HSE06 hybrid DFT predicts that S on O's site in amorphous Ga2O3 (mean over sites) (remark: this method missed its lab check; a learned potential made the glass) has a vertical trap level above the valence band edge for q = +1 → 0 of 2.79 eV, an unrelaxed charge transition level, energy below E_CBM, +1 → 0 in the +1 geometry of 0.96 eV, a vertical trap level above the valence band edge for q = 0 → +1 of 0.14 eV and an unrelaxed charge transition level, energy below E_CBM, 0 → +1 in the 0 geometry of 3.61 eV.

HSE06 hybrid DFT predicts that an O self-interstitial in amorphous Zr33.33O66.67 (average over sites) (remark: this method missed its lab check; a learned potential made the glass) has a vertical trap level above the valence band edge for q = +1 → 0 of 2.94 eV, an unrelaxed charge transition level, energy below E_CBM, +1 → 0 in the +1 geometry of 2.27 eV, a vertical trap level above the valence band edge for q = -1 → -2 of 3.45 eV, an unrelaxed charge transition level, energy below E_CBM, -1 → -2 in the -1 geometry of 1.76 eV, a vertical trap level above the valence band edge for q = -2 → -1 of 0.25 eV and an unrelaxed charge transition level, energy below E_CBM, -2 → -1 in the -2 geometry of 5.00 eV.

HSE06 hybrid DFT gives the C interstitial in amorphous La18.18Si18.18O63.64 (average over sites) (remark: this method missed its lab check; a learned potential made the glass) a vertical trap level above the valence band edge for q = +3 → +4 of 0.54 eV, an unrelaxed charge transition level, energy below E_CBM, +3 → +4 in the +3 geometry of 5.32 eV, a vertical trap level above the valence band edge for q = +3 → +2 of 4.27 eV, an unrelaxed charge transition level, energy below E_CBM, +3 → +2 in the +3 geometry of 1.49 eV, a vertical trap level above the valence band edge for q = +2 → +1 of 5.30 eV and an unrelaxed charge transition level, energy below E_CBM, +2 → +1 in the +2 geometry of 0.55 eV.

HSE06 hybrid DFT gives the Pt interstitial in amorphous Si42.86N57.14 (average over sites) (remark: this method missed its lab check in oxides; a learned potential made the glass) a vertical trap level above the valence band edge for q = +2 → +1 of 2.29 eV, an unrelaxed charge transition level, energy below E_CBM, +2 → +1 in the +2 geometry of 1.94 eV, a vertical trap level above the valence band edge for q = +1 → 0 of 2.05 eV, an unrelaxed charge transition level, energy below E_CBM, +1 → 0 in the +1 geometry of 2.16 eV, a vertical trap level above the valence band edge for q = 0 → +1 of 0.09 eV and an unrelaxed charge transition level, energy below E_CBM, 0 → +1 in the 0 geometry of 4.13 eV.

HSE06 hybrid DFT gives the Cu interstitial in amorphous W25O75 (average over sites) (remark: this method missed its lab check; a learned potential made the glass; only 1 of 6 sites gave a value) a vertical trap level above the valence band edge for q = 0 → +1 of 2.20 eV and an unrelaxed charge transition level, energy below E_CBM, 0 → +1 in the 0 geometry of 1.39 eV.

HSE06 hybrid DFT gives a Be substitutional on Y in amorphous Y40O60 (average over sites) (remark: this method missed its lab check; a learned potential made the glass) a vertical trap level above the valence band edge for q = 0 → -1 of 2.60 eV and an unrelaxed charge transition level, energy below E_CBM, 0 → -1 in the 0 geometry of 2.60 eV.

HSE06 hybrid DFT gives the Cu interstitial in amorphous La40O60 (average over sites) (remark: this method missed its lab check; a learned potential made the glass; often inside a band) a vertical trap level above the valence band edge for q = +1 → +2 of 0.13 eV and an unrelaxed charge transition level, energy below E_CBM, +1 → +2 in the +1 geometry of 4.57 eV.

HSE06 hybrid DFT predicts that V on Si's site in amorphous Si2N2O (mean over sites) (remark: this method missed its lab check in oxides; a learned potential made the glass; only 2 of 6 sites gave a value) has a vertical trap level above the valence band edge for q = 0 → +1 of 0.28 eV and an unrelaxed charge transition level, energy below E_CBM, 0 → +1 in the 0 geometry of 4.59 eV.